Compound  Symmetry  Functional  Remark  Result
C4S6  P21/c  rVV10  -  lowest optical-branch frequency at the BZ center (negative for an imaginary mode) 53.36 1/cm
LaPtNiZn  R3m  r2SCAN  -  V/N 20 Å3/atom
SnSi5  I-4m2  r2SCAN  without LO-TO splitting  top zone-centre optical mode 483 1/cm
GaAl2As3  Immm  GFN1-xTB (tight binding)  -  G_VRH 29.64 GPa; VRH Young's modulus 79.26 GPa; Poisson's ratio from the Hill-averaged bulk and shear moduli 0.337; polycrystalline P-wave velocity 4.676 km/s; transverse elastic wave velocity in the polycrystal 2.319 km/s; Debye temperature from elastic constants 298.5 K